Simulation summary

Formula; Symmetry; Theory; Energy of formation [eV/atom]
YAg4Zn2; I4/mmm; DFT (r2SCAN); -0.18
Pr₂Ni; C2/m, No. 12; DFT (r2SCAN); -0.16